Calculated properties

| compound | space group | case | method | remark | result |
|---|---|---|---|---|---|
| wurtzite GaN | P63mc | Mo on Ga's site, in its lowest form at each charge | DD-r2SCAN | not checked against measurements | lowest principal elastic dipole moment at charge +3 and EF = Ev (positive sign: defect expands the lattice) 2.5 eV; elastic dipole P_mid (intermediate eigenvalue, positive for outward expansion of the crystal), charge +3, EF = VBM 13.9 eV; maximum eigenvalue of the elastic dipole tensor Pij for q = +3 and EF = E_VBM (positive = expansive) 13.9 eV |
| rutile GeO2 | P42/mnm | vacancy of O, in its lowest form at each charge | r2SCAN | not checked against measurements | minimum principal component of the elastic dipole tensor for q = 0 (positive = expansive) -4.5 eV; P2 (q = 0), elastic dipole tensor eigenvalue with P1 ≤ P2 ≤ P3 (positive for expansion) 4.4 eV; largest principal value of the elastic dipole tensor in charge state 0 (positive for lattice expansion) 5.0 eV |
| α-quartz SiO2 | P3221 | Sc on Si's site, in its lowest form at each charge | HSE06 | the supercell may bias an open shell's anisotropy; not checked against measurements | minimum principal component of the elastic dipole tensor for q = 0 (positive = expansive) 1.1 eV; P2 (q = 0), elastic dipole tensor eigenvalue with P1 ≤ P2 ≤ P3 (positive for expansion) 2.7 eV; largest principal value of the elastic dipole tensor in charge state 0 (positive for lattice expansion) 9.8 eV |
| β-Si₃N₄ | No. 176 | O_N, ground-state structure at each charge state q | DD-r2SCAN | a doubtful state; not checked against measurements | lowest principal elastic dipole moment at charge -1 and EF = Ev (positive sign: defect expands the lattice) -3.2 eV; elastic dipole P_mid (intermediate eigenvalue, positive for outward expansion of the crystal), charge -1, EF = VBM 0.9 eV; maximum eigenvalue of the elastic dipole tensor Pij for q = -1 and EF = E_VBM (positive = expansive) 10.3 eV |